Calculated properties

When triclinic Pt2NiFe (space group P-1) is calculated with PET-OMat-S (machine-learned potential) (remark: without LO-TO splitting), the highest optical phonon frequency at Γ is 240 cm^-1.
When trigonal WCsSO6 (space group P312) is calculated with PET-OMat-S (machine-learned potential), the cell volume per atom is 16.4 A^3/atom.
When AuScO2 (space group R-3m) (on the lattice of AgScO2) is calculated with GW (G₀W₀@PBE), the calculated E_gap is 2.85 eV.
When Ca3Fe2O5Br2 (space group I4/mmm) (-4.5% biaxial strain in the (001) plane) is calculated with LDA, the net magnetization is 0.56 μB per atom.